* Sc5IrZn4 [P4/mmm]: MACE-MPA-0 (machine-learned potential) C44 63.87 GPa, ν_VRH 0.255, polycrystalline longitudinal elastic wave velocity v_l 4.622 km/s, polycrystalline shear wave velocity 2.652 km/s, Debye temperature Θ_D from the average sound velocity 333.4 K
* ZrTi2N [Cmmm], neutral Zr vacancy, 36-atom cell: r2SCAN+rVV10 N(E) within ~0.4 eV of E_F 0.639 states/eV per atom
* Pd3Ni [I4/mmm]: PET-OMat-S (machine-learned potential) (remark: without LO-TO splitting) maximum zone-center phonon frequency (no LO-TO splitting) 221 1/cm
* Ga3Al2NP4 [Cm]: SevenNet-0 (machine-learned potential) Debye temperature Θ_D from the average sound velocity 375.8 K
* TiSn2S2Se4 [C2/m], two-dimensional structure, 1-layer: LDA calculated bandgap energy 0.00 eV
* TiMn2Ga3(100) [Cmmm], d_slab = 7.6 Å: r2SCAN (remark: doubtful) N(E) within ~0.2 eV of E_F 0.599 states/eV per atom, spin polarisation near the Fermi level -20.17 %, largest single-site spin moment (m_max) 4.070 μB
* 1T-TiSe2, Pb substituting for Ti, 1/9 substitution: r2SCAN+rVV10 unit-cell edge length a 3.611 angstrom, unit-cell parameter c 6.068 angstrom, mean dopant-site bond length (CN = 6) 2.781 angstrom, volume change per atom 3.682 %
* CaMgS2 [Cmcm], (001) surface, 16.4 Å film: rSCAN (remark: doubtful: it includes the strain energy of another functional's geometry) surface energy per unit area 0.35 J/m2